We ran hybrid DFT (HSE06) on PbTa7O9 [P4/mmm] and found that its theoretical band gap is 0.00 eV.